- BaAu2P4 (011)/Si (111) heterojunction: r2SCAN+rVV10 with HSE06 band edges (remark: this method missed its lab check) valence offset (film less substrate) -0.02 eV, conduction offset (film less substrate) -0.38 eV
- Cs2HgZn2Se4 (space group C2/m): r2SCAN+rVV10 field gradient Vzz (Hg) 45.9 ×10²¹ V/m², field gradient's asymmetry (Hg) 0.07
- PbO (space group #62): r2SCAN with spin–orbit coupling undoped carriers of each sign (900 K) 6e+14 per cm³
- IrTiSrO6 (space group #149): r2SCAN with spin–orbit coupling magnetic anisotropy constant 5.95 MJ/m³, magnetic anisotropy energy 4.6 meV per magnetic atom
- La2MgCrO6 (space group C2/m): r2SCAN with spin–orbit coupling magnetic anisotropy energy 0.0098 meV per magnetic atom
- SnAg2La3 (space group #65): r2SCAN meta-GGA Curie temperature 54 K
- FeSi4P4 (space group #1): r2SCAN with spin–orbit coupling (remark: The undoped crystal's own electrons and holes change the coefficient by 10 μV/K or more up to 10¹⁸ per cm³ at 900 K, and the second set's often at heavier doping and lower temperature too. Those values hang on the gap, and on giving electrons and holes the same relaxation time. r2SCAN usually makes a gap too narrow. HSE06 gives these bands a gap of 1.76 eV) undoped Seebeck coefficient (third, 600 K) 183 μV/K
- HfFe4Al8 (space group I4/mmm): r2SCAN with spin–orbit coupling magnetic anisotropy constant -0.15 MJ/m³, magnetic anisotropy energy -0.043 meV per magnetic atom
- MgNH (space group #175), H vacancy, 6j, frac. coords. 0.24 0.66 0: HSE06 hybrid DFT transition level above valence band (0/-1) 1.72 eV, transition level below conduction band (0/-1) 1.79 eV
- VCr2MnO8 (space group #65): r2SCAN meta-GGA Curie Weiss temperature 74 K, magnon bandwidth 541 meV, spin wave stiffness 550 meV Å², exchange stiffness 3.8 pJ/m
- Zn3AuPt2Y3 (space group #189): r2SCAN meta-GGA quadrupole coupling size (Au) 78.5 MHz, highest NQR line (Au) 39.2 MHz
- Ga2Rh4CoMn (space group #123): r2SCAN with spin–orbit coupling magnetic anisotropy constant 0.15 MJ/m³, magnetic anisotropy energy 0.050 meV per magnetic atom, magnetic anisotropy field 0.44 T, magnetic hardness parameter 0.51, bound on the energy product 146 kJ/m³
- lanthanum-silicon-oxygen glass (18.2 at.% La, 18.2 at.% Si and 63.6 at.% O), Zr at the La position: HSE06 hybrid DFT (remark: this method missed its lab check; a learned potential made the glass) standard deviation over sites of the vertical level above valence band (charge -1 to 0) 1.36 eV
- α-GaN, Ti at the Ga position: DD-RSH-CAM (remark: further charges may be stable; this method failed its lab check on such levels) transition level below conduction band (+1/0) 0.32 eV
- CaPtAu (space group Imma): r2SCAN meta-GGA field gradient Vzz (Au) -31.7 ×10²¹ V/m², field gradient's asymmetry (Au) 0.25, quadrupole coupling size (Au) 419 MHz, highest NQR line (Au) 212 MHz
- Ra2Po3 (space group #2): r2SCAN+rVV10 shifted to the HSE06 gap direct absorption at 589 nm 40 per μm
- body-centered cubic W (111)/SnS (100): r2SCAN+rVV10 with HSE06 band edges (remark: this method failed a lab check: a barrier's change between two metals on one substrate) electron barrier 0.30 eV
- La(SeO4)F (space group C2/m): r2SCAN meta-GGA rms displacement along one axis at 298 K (La) 0.094 Å, rms displacement along one axis at 298 K (Se) 0.095 Å, rms displacement along one axis at 298 K (O) 0.142 Å, rms displacement along one axis at 298 K (F) 0.177 Å
- wolframite-type TaScO4, O interstitial: r2SCAN with HSE06 band edges transition level above valence band (+3/+2) 0.63 eV
- La4AuZn (space group Pnma), 197Au Mössbauer spectrum: r2SCAN meta-GGA quadrupole splitting (Au) -2.51 mm/s, field gradient Vzz (Au) -23.6 ×10²¹ V/m², field gradient's asymmetry (Au) 0.15
- Li (space group #229): DFT (PBE) longitudinal speed of sound 5.91 km/s, transverse speed of sound 2.81 km/s, Debye temperature 305 K [expt.: longitudinal speed of sound = 6030 m/s, transverse speed of sound = 2.8 km/s, Debye temperature = 344 K (low-temperature value)]
- MnRbH2Cl8 (space group #2): r2SCAN+U+rVV10 formation energy -0.94 eV per atom
- Ba6AsN (space group #12): r2SCAN+rVV10 volume 45.4 Å³ per atom
- Ga9Pt4La11 (space group #65): r2SCAN meta-GGA field gradient Vzz (Pt) 42.4 ×10²¹ V/m², field gradient's asymmetry (Pt) 0.52
- BiAu2Sb2 (space group #166): r2SCAN+rVV10 field gradient Vzz (Au) 21.6 ×10²¹ V/m², field gradient's asymmetry (Au) 0.00, quadrupole coupling size (Au) 286 MHz, highest NQR line (Au) 143 MHz
- NbSr5N4F2 (space group #38): r2SCAN meta-GGA mean electron effective mass 1.20 electron masses
- TlV3O12Se2 (space group #173), T = 300 K: r2SCAN+rVV10 heat capacity weighted anharmonic linewidth percent of frequency 2.6
- Zn4Au2Ca3 (space group #12), recoil-free γ-ray resonance absorption by gold-197: r2SCAN meta-GGA quadrupole splitting (Au) 2.72 mm/s, field gradient Vzz (Au) 25.7 ×10²¹ V/m², field gradient's asymmetry (Au) 0.04
- P4mm BaTiO3(100) on P63/mmc WSe2(0001): r2SCAN+rVV10 interface dipole 0.37 eV
- AuSr4Sb2 (space group #166), recoil-free γ-ray resonance absorption by gold-197: r2SCAN+rVV10 quadrupole splitting (Au) -0.28 mm/s, field gradient Vzz (Au) -2.66 ×10²¹ V/m², field gradient's asymmetry (Au) 0.00
- Ir4Zn5 (space group I4/mmm), 193Ir Mössbauer spectrum: r2SCAN meta-GGA quadrupole splitting (Ir) 1.05 mm/s, field gradient Vzz (Ir) 6.76 ×10²¹ V/m², field gradient's asymmetry (Ir) 0.24
- Pt3Rh3V2 (space group #187): r2SCAN with spin–orbit coupling magnetic anisotropy constant 2.04 MJ/m³, magnetic anisotropy energy 1.4 meV per magnetic atom